Simulation summary

DD-PBE0 on HSE06 geometries gives the Li-S pair (LiAl–SN) in AlN (charge +1, spin 1, about Cs symmetry, nucleus: Al with 4 N at 1.86 to 1.93 Å, 1.93 Å from the atom with the most spin, mean of 2 alike) a ²⁷Al quadrupolar coupling constant of 7.74 MHz and an atomic spin population (Voronoi partitioning) of 0.004 electrons. DD-PBE0 on HSE06 geometries predicts that the C-C pair (CO–CO) in α-Al₂O₃ (R3̄c) (charge +1, spin 1/2, about C1 symmetry, nucleus: Al with 5 O at 1.83 to 2.06 Å and 1 C at 2.09 Å, 2.09 Å from the atom with the most spin) has a ²⁷Al quadrupolar coupling constant of -6.89 MHz and an atomic spin population (Voronoi partitioning) of 0.062 electrons.